Calculated properties

Within HSE06 on r2SCAN geometries, a Zn atom (bonded to 4 O; 2.53 Å from the defect) at an O vacancy holding two H (charge +2; as one H on metal and a hydroxyl; the missing O was bonded to 4 Zn; nearest metals Zn at 1.9 Å, Zn at 2.0 Å, Zn at 2.2 Å, Zn at 2.4 Å and Zn at 2.7 Å) in amorphous In-Zn oxide (In:Zn = 1:5) (remark: such values missed their lab check; a learned potential made the glass) is found to have a quadrupole coupling C_Q of ⁶⁷Zn of 14.7 MHz.
A Zn atom (bonded to 5 O; 3.51 Å from the defect) at interstitial H (charge +1; as a hydroxyl; nearest metals In at 2.5 Å, Ga at 2.5 Å, In at 2.6 Å, In at 2.7 Å and Zn at 2.8 Å) in non-crystalline In–Ga–Zn oxide with [In]:[Ga]:[Zn] = 3:1:2 was studied in HSE06 on r2SCAN geometries (remark: such values missed their lab check; a learned potential made the glass), where its quadrupole coupling C_Q of ⁶⁷Zn equals -16.5 MHz.
Within HSE06 on r2SCAN geometries, a Zn atom (bonded to 4 O; to 5 O without the defect; 3.57 Å from the defect) at an O vacancy (charge 0; the missing O was bonded to 3 In and 1 Zn; nearest metals Zn at 1.9 Å, In at 1.9 Å, In at 2.1 Å, In at 2.3 Å and Ga at 3.3 Å) in non-crystalline In–Ga–Zn oxide with [In]:[Ga]:[Zn] = 2:1:3 (remark: such values missed their lab check; a learned potential made the glass) is found to have a quadrupole coupling C_Q of ⁶⁷Zn of 12.6 MHz.
A Zn atom (bonded to 4 O; 3.28 Å from the defect) at an O vacancy (charge +2; the missing O was bonded to 1 In and 3 Zn; nearest metals In at 1.9 Å, Zn at 2.2 Å, Zn at 2.6 Å, Zn at 3.0 Å and Zn at 3.3 Å) in amorphous In-Zn oxide (In:Zn = 1:1) was studied in LAK on r2SCAN geometries (remark: such values missed their lab check; a learned potential made the glass; includes a lasting rearrangement of the glass), where its quadrupole coupling C_Q of ⁶⁷Zn equals 17.1 MHz.
Within LAK on r2SCAN geometries, a Zn atom (bonded to 4 O; 3.98 Å from the defect) at an O vacancy holding one H (charge +1; as H on metal; the missing O was bonded to 4 Zn; nearest metals Zn at 1.9 Å, Zn at 2.0 Å, Zn at 2.1 Å, Zn at 2.7 Å and Zn at 3.4 Å) in non-crystalline In-Zn oxide of metal composition In:Zn = 1:3 (remark: such values missed their lab check; a learned potential made the glass) is found to have a quadrupole coupling C_Q of ⁶⁷Zn of 26.2 MHz.
A Zn atom (bonded to 4 O; 3.47 Å from the defect) (the lower in coupling of 2 such) at an O vacancy holding one H (charge -1; as H on metal; the missing O was bonded to 2 Ga and 1 Zn; nearest metals Ga at 1.2 Å, Ga at 1.8 Å, Zn at 2.1 Å, Ga at 3.4 Å and Ga at 3.7 Å) in non-crystalline Ga-Zn oxide of metal composition Ga:Zn = 1:1 was studied in LAK on r2SCAN geometries (remark: such values missed their lab check; a learned potential made the glass; metals trap two of the electrons; the sign means little, as η is near 1), where its quadrupole coupling C_Q of ⁶⁷Zn equals 19.3 MHz.
A Zn atom (bonded to 5 O at 1.96 to 2.25 Å) in a-InGaZnO₄ model prepared by cooling at 3 K/ps (defect-free, melt-quenched sample 6) was studied in LAK on r2SCAN geometries (remark: such values missed their lab check; a learned potential made the glass), where its quadrupole coupling C_Q of ⁶⁷Zn equals 11.6 MHz.
A Zn atom (bonded to 4 O; 3.97 Å from the defect) at interstitial H (charge +1; as a hydroxyl; nearest metals Zn at 2.5 Å, Zn at 2.5 Å, Zn at 2.6 Å, Ga at 3.1 Å and In at 3.6 Å) in non-crystalline In–Ga–Zn oxide with [In]:[Ga]:[Zn] = 1:3:6 was studied in LAK on r2SCAN geometries (remark: such values missed their lab check; a learned potential made the glass; includes a lasting rearrangement of the glass), where its quadrupole coupling C_Q of ⁶⁷Zn equals 25.1 MHz.
A Zn atom (with a share of the trapped electrons; neighbours O at 1.95, 2.01 and 2.07 Å; nearest metal Ga at 2.41 Å; 1.89 Å from the defect) at an O vacancy holding one H (charge -1; as H on metal; the missing O was bonded to 1 In, 1 Ga and 1 Zn; nearest metals Ga at 1.8 Å, Zn at 1.9 Å, Zn at 2.5 Å, In at 2.7 Å and Ga at 3.6 Å) in non-crystalline In–Ga–Zn oxide with [In]:[Ga]:[Zn] = 2:1:2 was studied in HSE06 on r2SCAN geometries (remark: such values missed their lab check; a learned potential made the glass; it may ionize in a larger cell; metals trap two of the electrons, and in HSE06 such forms are almost never as stable as charge +1), where its quadrupole coupling C_Q of ⁶⁷Zn equals -20.4 MHz and its field-gradient asymmetry η equals 0.51.
Within LAK on r2SCAN geometries, a Zn atom (bonded to 4 O at 1.92 to 2.08 Å) (the lower in coupling of 2 such) in non-crystalline Ga-Zn oxide of metal composition Ga:Zn = 1:5 (defect-free, melt-quenched sample 4) (remark: such values missed their lab check; a learned potential made the glass) is found to have a quadrupole coupling C_Q of ⁶⁷Zn of -22.5 MHz.
Within LAK on r2SCAN geometries, a Zn atom (bonded to 4 O; 2.24 Å from the defect) at interstitial H (charge -1; as a hydroxyl; nearest metals Zn at 2.2 Å, In at 2.3 Å, In at 2.6 Å, In at 2.8 Å and In at 3.4 Å) in amorphous In-Zn oxide (In:Zn = 5:1) (remark: such values missed their lab check; a learned potential made the glass; it may ionize in a larger cell; metals trap two of the electrons, and in HSE06 such forms are almost never as stable as charge +1) is found to have a quadrupole coupling C_Q of ⁶⁷Zn of -21.3 MHz.
A Zn atom (bonded to 4 O at 1.84 to 2.07 Å) in amorphous Ga-Zn oxide (Ga:Zn = 2:1) (defect-free, quenched sample 5) was studied in r2SCAN with semicore states (remark: such values missed their lab check; a learned potential made the glass), where its quadrupole coupling C_Q of ⁶⁷Zn equals -30.4 MHz.
A Zn atom (bonded to 4 O; 2.43 Å from the defect) at interstitial H (charge +1; as a hydroxyl; nearest metals Zn at 2.4 Å, In at 2.6 Å, In at 2.7 Å, Zn at 2.9 Å and Zn at 3.0 Å) in non-crystalline In–Ga–Zn oxide with [In]:[Ga]:[Zn] = 1:1:2 was studied in HSE06 on r2SCAN geometries (remark: such values missed their lab check; a learned potential made the glass; the sign means little, as η is near 1), where its quadrupole coupling C_Q of ⁶⁷Zn equals -16.8 MHz.
Within HSE06 on r2SCAN geometries, a Zn atom (bonded to 4 O; 3.52 Å from the defect) at an O vacancy holding two H (charge +2; as one H on metal and a hydroxyl; the missing O was bonded to 1 In and 2 Zn; nearest metals Zn at 1.7 Å, In at 2.1 Å, Zn at 2.5 Å, In at 3.4 Å and In at 3.5 Å) in amorphous In-Zn oxide (In:Zn = 2:1) (remark: such values missed their lab check; a learned potential made the glass; the sign means little, as η is near 1) is found to have a quadrupole coupling C_Q of ⁶⁷Zn of -17.5 MHz.
Within LAK on r2SCAN geometries, a Zn atom (bonded to 4 O; 3.72 Å from the defect) at an O vacancy holding two H (charge 0; as two H on metals; the missing O was bonded to 1 In and 3 Zn; nearest metals Zn at 1.9 Å, Zn at 2.0 Å, In at 2.1 Å, Zn at 2.7 Å and Zn at 2.9 Å) in non-crystalline In-Zn oxide of metal composition In:Zn = 1:2 (remark: such values missed their lab check; a learned potential made the glass) is found to have a quadrupole coupling C_Q of ⁶⁷Zn of 35.6 MHz.
Within LAK on r2SCAN geometries, a Zn atom (bonded to 4 O; 2.71 Å from the defect) at interstitial H (charge +1; as a hydroxyl; nearest metals In at 2.7 Å, Zn at 2.7 Å, Zn at 2.8 Å, In at 2.8 Å and In at 2.9 Å) in non-crystalline In–Ga–Zn oxide with [In]:[Ga]:[Zn] = 4:1:1 (remark: such values missed their lab check; a learned potential made the glass) is found to have a quadrupole coupling C_Q of ⁶⁷Zn of -27.0 MHz.